{"formula": "tetragonal NaLaTi2O6 (100) surface", "sg": "No. 121", "case": "5.5 Å film", "xc": "PBEsol+U", "remark": "doubtful: it includes the strain energy of another functional's geometry", "surface energy σ [J m-2]": 1.13}
{"formula": "monoclinic SrCaN (110) surface", "sg": "No. 10", "case": "12.6 Å film", "xc": "PBEsol", "surface energy σ [J m-2]": 0.59}